According to GGA-PBEsol, substitutional Ti on the Mo site at the 1/2⟨111⟩ screw dislocation in molybdenum (Mo) (Im-3m, no. 229) (Burgers vector 1/2⟨111⟩, line along ⟨111⟩, one defect per 8.1 Å of line) has a nearest-neighbor distance of Ti in the bulk of 2.72 Å and a Lowdin charge of Ti, bulk of 0.28 e.
At the r²SCAN level, Ti interstitial at the interstitial-type Frank partial dislocation in elemental silicon (Si) (Fd-3m, no. 227) (Burgers vector 1/3⟨111⟩, line along ⟨110⟩, fault plane (111), core structure: 5/7 ring, with every atom fourfold, one defect per 15.4 Å of line) shows a shortest interatomic distance to Ti at the core in charge state +1 of 2.43 Å, a Löwdin charge on Ti at the dislocation core in charge state +1 of 0.67 e, a local magnetic moment of Ti at the dislocation core, charge state +1 (Hirshfeld partitioning) of 0.60 μ_B, a distance of the lowest-energy site from the dislocation core centre, charge state +1 of 2.1 Å and a ΔV/V (Voronoi) of its most favorable site in the clean core (q = +1) of 3.9 %.